Within r²SCAN+rVV10, the reaction W-O + H2S → W-SH + H-O of one molecule with one W-O bond in WO3 (amorphous) (transition state for attack on a representative 1.93 Å W–O bond, attacked W coordinated by 6 O, leaving O by 2 W at 109° to that bond) (remark: a learned potential made the glass; its cells are open ones, with large voids; the attacked bond doesn't fully break; a higher saddle may lie on the way) is found to have a Bader charge of the attacked W of 2.97 e, a Bader charge of the leaving O of -1.12 e, a Bader charge of the molecule's S of -0.24 e and a Bader charge of the transferred H of 0.48 e.